First-principles data

| compound | space group | case | functional | remark | result |
|---|---|---|---|---|---|
| Hf5Nb3C8 | P4mm | - | PW91 | - | electronic density of states near the Fermi level (within about 0.4 eV) 0.255 states/eV per atom |
| Cu1 Li1 S8 Ti4 | F-43m | [111] axis strained by +2%, remaining dimensions unchanged | r²SCAN | - | strain-induced change in total energy 3.058 meV per atom; tension-positive uniaxial stress 2.668 GPa |
| Hg1 Pb1 Te2 | P4/mmm | - | MACE-MPA-0 (machine-learned potential) | without LO-TO splitting | maximum zone-center phonon frequency (no LO-TO splitting) 77 cm-1 |
| Ge2 Ni2 Th1 | I4/mmm | +1.5% (001) biaxial strain | SevenNet-l3i5 (machine-learned potential) | - | strain-induced change in total energy 3.727 meV per atom; average in-plane stress (σ<sub>xx</sub> + σ<sub>yy</sub>)/2 (tensile > 0) 2.340 GPa |
| CaCdO2 | P4/mmm | - | GGA-PBEsol | - | ρ 5.357 g/cm3; avg. NN distance r<sub>NN</sub> 2.260 Å; length of lattice vector a 4.261 Å; cell length c 3.150 Å; average of the 4 shortest interatomic distances from the Cd site 2.130 Å |
| BiCl3 | - | sheet | revPBE | - | ionization potential 7.7 eV |
| 1T-PtTe<sub>2</sub> | - | -1% (10-10) biaxial strain | rev-vdW-DF2 | without LO-TO splitting | maximum zone-center phonon frequency (no LO-TO splitting) 166 cm-1 |
| 6H-SiC | - | +2% (0001) biaxial strain | Tersoff (force field) | - | strain-induced change in total energy 14.67 meV per atom; average in-plane stress (σ<sub>xx</sub> + σ<sub>yy</sub>)/2 (tensile > 0) 11.21 GPa |
| Ba1 Hf1 O6 Sr1 Ti1 | Pmm2 | - | r²SCAN | - | calculated minimum direct energy gap 3.049 eV |
| KCu2BN2 | I4/mmm | - | r²SCAN | - | ρ 4.719 g/cm3; avg. NN distance r<sub>NN</sub> 1.867 Å; length of lattice vector a 3.907 Å; cell length c 9.454 Å; average of the 4 shortest interatomic distances from the Cu site 2.203 Å |
| Fe2Pt3 | R-3m | -0.5% biaxial strain in the (0001) plane | optB88-vdW | - | net magnetization 1.2 μB/atom |
| ZrSnS4 | P2/m | - | PBE+D3(BJ) | - | length of lattice vector a 5.745 Å; b 3.640 Å; cell length c 6.402 Å; ρ 4.197 g/cm3; avg. NN distance r<sub>NN</sub> 2.556 Å; conventional-cell β 91.97 ° |